Computed values

1. Ga2SeTe2 (Cc): r2SCAN+D3(BJ)-ATM electron effective mass 0.31 mₑ
2. trigonal PtS$_{4}$Se$_{2}$Zr$_{2}$ (P3m1): r2SCAN+D3(BJ) electron effective mass 0.71 mₑ
3. monoclinic Br$_{4}$In$_{2}$KNa (P2/m): r²SCAN electron effective mass 0.66 mₑ
4. SrYAgSSe2 (Cmcm): r²SCAN electron effective mass 0.63 mₑ
5. monoclinic Li$_{2}$S$_{2}$Se$_{2}$SiZn (C2): HSE electron effective mass 0.48 mₑ
6. ScZrTaO6 (P42nm): r²SCAN electron effective mass 1.48 mₑ
7. trigonal Nb$_{2}$O$_{9}$Pb$_{3}$Sr (P$\bar{3}$m1): LDA electron effective mass 0.48 mₑ
8. monoclinic Ba$_{2}$CdGa$_{2}$O$_{6}$ (C2/m): BEEF-vdW electron effective mass 0.36 mₑ
9. PbAs2Te4 (R-3m): r2SCAN+rVV10 electron effective mass 0.12 mₑ
10. BeHgS2 (Cm): PBEsol+D3(BJ) electron effective mass 0.19 mₑ
11. Ag2MgGeS2Se2 (Fmm2): AM05 electron effective mass 0.11 mₑ
12. tetragonal O$_{8}$TaTi$_{2}$Y (I$\bar{4}$m2): GGA-PBEsol electron effective mass 1.04 mₑ
13. monoclinic HfIn$_{4}$O$_{8}$ (C2/m): HSE electron effective mass 0.31 mₑ
14. AgCu2AsS4 (I-42m): TASK electron effective mass 0.64 mₑ
15. tetragonal CsH$_{2}$I$_{4}$Na (I422): MS0 electron effective mass 0.40 mₑ
16. orthorhombic AsB$_{3}$PSb (Imm2): GGA-PBEsol electron effective mass 0.33 mₑ
17. MgVO3 (Cmcm): AM05 (remark: doubtful) electron effective mass 1.99 mₑ
18. orthorhombic AlGe$_{2}$O$_{6}$Ta (Pmm2): MS-PBEl electron effective mass 0.40 mₑ
19. monoclinic Ga$_{2}$Li$_{2}$Se$_{3}$Te (C2): GGA-PBEsol electron effective mass 0.23 mₑ
20. triclinic Li$_{2}$SSe$_{2}$TeTl$_{2}$ (P1): GGA-PBEsol electron effective mass 0.16 mₑ
21. monoclinic Hf$_{2}$S$_{5}$SeZr (Cm): HSE06+D3(BJ) (remark: doubtful) electron effective mass 0.57 mₑ
22. triclinic AlInNa$_{2}$S$_{3}$Se (P1): GGA-PBEsol electron effective mass 0.28 mₑ
23. Mg2Sb2Se3SI2 (Cm): GGA-PBEsol electron effective mass 0.29 mₑ
24. orthorhombic O$_{8}$Si$_{3}$W (Immm): HSE12 electron effective mass 1.80 mₑ